Calculated properties

YIrO4 (P21/c), (100) surface, ending in O over Y, O and IrO, from the bulk band edges
functional: DFT-r2SCAN
electron affinity: 4.41 eV

InGa₇N₈ (Cm), (0 0 1) facet, Ga₂N₂-terminated, with InGaN₂ beneath, from the bulk band edges
functional: DFT-HSE06
electron affinity: 3.98 eV

Ba4Hf3TiO12 (Amm2), (100) surface, ending in BaO over HfO2, BaO, HfO2, BaO and HfO2, from the bulk band edges
functional: DFT-HSE06
electron affinity: 0.07 eV

Cu₂MgSnTe₄ (I4̄), (1 0 3) facet, Te-terminated, with Mg beneath, from the bulk band edges
functional: r²SCAN+rVV10
electron affinity: 4.52 eV

LiGaO2 (Pna21), (100) surface, ending in LiGaO2 over LiGaO2, from the bulk band edges
functional: DFT-HSE06
electron affinity: 2.71 eV

C15H10AgN5O4 (P21), (001) surface, ending in H (out of CH) over H, C, C (out of CH) and H, from the bulk band edges
functional: r²SCAN+rVV10
electron affinity: 2.46 eV

BOYS (Sr₃Y(BO₃)₃) (R3̄), (314̄2) facet, O-terminated, with O, O and BO beneath, from the bulk band edges
functional: DFT-r2SCAN
electron affinity: 0.38 eV

calcium diazide (Ca(N₃)₂) (Fddd), (0 1 1) facet, N-terminated, with N, N and Ca beneath, from the bulk band edges
functional: DFT-HSE06
electron affinity: 2.56 eV

TmBi₂O₄Br (P4/mmm), (0 0 1) facet, terminated by half a plane of Br, with Bi beneath, from the bulk band edges
functional: DFT-r2SCAN
remark: 4f levels left out
electron affinity: 5.08 eV

layered antiperovskite Na₄OI₂, (1 0 0) facet, Na₄OI₂-terminated, with Na₄OI₂ beneath, from the bulk band edges
functional: DFT-HSE06
electron affinity: 1.63 eV

SrCuV₂O₇ (Pnma), (1 0 1) facet, terminated by 2 O, with Cu (out of CuV), V (out of CuV), 2 O and 2 O beneath, from the bulk band edges
functional: DFT-HSE06
electron affinity: 5.35 eV

Sr₂BiIrO₆ (R3̄), (112̄0) facet, O-terminated, with O and O beneath, from the bulk band edges
functional: DFT-HSE06
electron affinity: 4.01 eV

BaPr₂NiO₅ (Immm), (1 0 0) facet, BaPr₂NiO₅-terminated, with BaPr₂NiO₅ beneath, from the bulk band edges
functional: r²SCAN+U
remark: 4f levels left out
electron affinity: 1.36 eV

orthorhombic dicalcium silicide (Pnma), (1 0 0) facet, Ca-terminated, with Ca and 2 Si beneath, from the bulk band edges
functional: DFT-HSE06
electron affinity: 1.73 eV

Ag₂Ga₂Se₃S (C2), (0 0 1) facet, Se-terminated, with Ga beneath, from the bulk band edges
functional: DFT-r2SCAN
electron affinity: 4.75 eV

Sr₂ScSbO₆ (P2₁/c), (0 1 0) facet, terminated by 2 O, with Sr₂ScSbO₂ beneath, from the bulk band edges
functional: DFT-r2SCAN
electron affinity: 2.27 eV

calcite-type iron(III) borate (R3̄c), (011̄2) facet, terminated by half a plane of BO, with O beneath, from the bulk band edges
functional: r²SCAN+U
electron affinity: 5.63 eV

barium hexafluoridoplatinate(IV) (BaPtF₆) (R3̄m), (011̄2) facet, F-terminated, with 2 F beneath, from the bulk band edges
functional: DFT-r2SCAN
electron affinity: 4.96 eV

C₄H₆DyFO₆ (C2/m), (1 1 1̄) facet, terminated by half a plane of H₄O₂, with H beneath, from the bulk band edges
functional: r²SCAN+rVV10
remark: 4f levels left out
electron affinity: 1.87 eV

Cu10Hg3Zn2Sn5S20 (C2), (001) surface, ending in half a plane of Hg over S, Cu, S, Sn, S, Cu, S, Hg, S, Cu, S, Sn and S, from the bulk band edges
functional: DFT-HSE06
electron affinity: 4.63 eV

CaB4O7 (Pmn21), (100) surface, ending in B over 2 O, from the bulk band edges
functional: DFT-HSE06
electron affinity: 0.50 eV

MgHgZn2Se4 (I-42m), (001) surface, ending in half a plane of Zn over 2 Se, from the bulk band edges
functional: DFT-HSE06
electron affinity: 4.10 eV

zirconium nitride fluoride (ZrNF) (P2₁/c), (1 0 0) facet, F-terminated, with Zr beneath, from the bulk band edges
functional: DFT-r2SCAN
electron affinity: 5.38 eV

Al2GeO5 (Cmcm), (010) surface, ending in 2 O over 2 Al, from the bulk band edges
functional: DFT-HSE06
electron affinity: 3.52 eV

La₄N₂Se₃ (C2/c), (1 1 0) facet, LaN-terminated, with Se beneath, from the bulk band edges
functional: r²SCAN+rVV10
electron affinity: 2.55 eV

bismuth orthoniobate (BiNbO₄) (Cmc2₁), (0 1 0) facet, O-terminated, with Bi beneath, from the bulk band edges
functional: DFT-HSE06
electron affinity: 3.77 eV

ScIn(PO₄)₂ (I4̄m2), (1 1 0) facet, terminated by 2 O, with InP beneath, from the bulk band edges
functional: DFT-HSE06
electron affinity: 3.30 eV

Ag₂Ti₂P₂S₁₁ (Pnma), (0 0 1) facet, terminated by 3 S, with 2 Ti beneath, from the bulk band edges
functional: r²SCAN+rVV10
electron affinity: 4.90 eV

MgMnGa₄Se₈ (P4̄), (1 1 0) facet, terminated by half a plane of Ga₂Se₄, with MgMnGa₂Se₄ beneath, from the bulk band edges
functional: r²SCAN+rVV10
electron affinity: 4.47 eV

Mg6Bi2PN (Fm-3m), (111) surface, ending in half a plane of P over Bi, from the bulk band edges
functional: DFT-r2SCAN
electron affinity: 4.53 eV

CaFe2O4-type strontium scandate, (0 0 1) facet, O-terminated, with SrO beneath, from the bulk band edges
functional: DFT-HSE06
electron affinity: 1.21 eV

half-Heusler ScAuSn (F-43m), (311) surface, ending in half a plane of Au over Sn, from the bulk band edges
functional: DFT-HSE06
electron affinity: 3.80 eV